According to vdW-DF, SnReF₆ (R3̄) (in the unit cell of PbReF₆) has a net spin moment of 0.38 Bohr magnetons per atom.

According to TM, IrBO3 (R-3c) has an average volume per atom of 9.3 Å³/atom.

According to rev-vdW-DF2, Ta₂MoS₄Se₂ (P6̄m2) (+3% biaxial (0001) strain at constant perpendicular cell length) has an electronic density of states near the Fermi level (within about 0.2 eV) of 0.628 states/eV per atom, an elastic strain energy of 24.42 meV/atom and a mean in-plane stress σ∥ (positive = tensile) of 6.329 GPa.

At the DD-r2SCANH level, C₁₂H₁₀Cl₂HgN₂O₄ (P1̄) shows a theoretical smallest direct gap of 5.029 eV.

At the r²SCAN level, AgCuHgGeS4 (Ama2) shows a formation energy from the elements of -0.23 eV per atom.

At the PET-OMat-S (machine-learned potential) level, YPd2Sb (P63/mmc) shows a G_VRH of 34.87 GPa, a Hill-averaged Young's modulus of 93.72 GPa, a C11 of 157.5 GPa, a C12 of 89.66 GPa, a C13 of 72.89 GPa and a C33 of 125.4 GPa.

At the PBEsol level, hR24-tungsten triboride shows a formation energy from the elements of -0.33 eV per atom.

At the MACE-MPA-0 (machine-learned potential) level, Pd₃Te₈ (R3̄) shows a G_VRH of 19.42 GPa, a Hill-averaged Young's modulus of 48.06 GPa, a C11 of 55.24 GPa, a C12 of 20.26 GPa, a C13 of 20.01 GPa and a C33 of 45.04 GPa.

At the PET-OMAD-S+D3(BJ) (machine-learned potential) level, Ga₂Al₄As₃Sb₃ (P3m1) shows a C44 of 27.12 GPa, a Poisson's ratio from the Hill-averaged bulk and shear moduli of 0.288, an empirical-model Hv of 4.491 GPa, a longitudinal sound velocity vl (polycrystalline) of 4.650 km s⁻¹, a shear sound speed (polycrystalline) of 2.537 km s⁻¹ and a Debye temperature from elastic constants of 287.8 K.

According to TPSSh, MgMnSe₂ (P4̄m2) has a theoretical electronic band gap of 2.06 eV.

According to r2SCAN+D3(BJ), alpha-As2Te3 (C2/m) (remark: doubtful) has a hole eff. mass (directional harmonic avg.) of 0.155 m₀. When it is measured, the hole mass is 0.5 m_e.

At the PBEsol level, CdHgSeTe (P4/nmm) shows an average volume per atom of 25.2 Å³/atom.

According to r²SCAN, Hg₅S₃Se₂ (Cm) has a unit cell dimension a of 14.17 Å, a unit-cell parameter b of 4.271 Å, a unit cell dimension c of 10.46 Å, a ρ of 7.585 g cm⁻³, a nearest-neighbor distance averaged over all atoms of 2.587 Å and a conventional-cell β of 119.6 deg.

At the r²SCAN level, MoWIr₆Ge₈ (R3) (at p = 12 GPa) shows a unit cell dimension a of 6.863 Å, a unit cell dimension c of 16.89 Å, a ρ of 14.57 g cm⁻³, a nearest-neighbor distance averaged over all atoms of 2.458 Å, a shortest center-to-vertex distance in the Ir coordination polyhedron of 2.449 Å and a distance from Ir to its farthest first-shell neighbor of 2.498 Å.

At the PET-OMat-S (machine-learned potential) level, Li3PS4 (I-42m) shows a formation energy from the elements of -0.95 eV per atom.

According to optB88-vdW, La₂AlSi (Amm2) has a bulk elastic modulus of 56 GPa.